Calculated properties

TiMoN2 (Pmmn) by r2SCAN => formation energy of the most stable exchange antisite pair 0.38 eV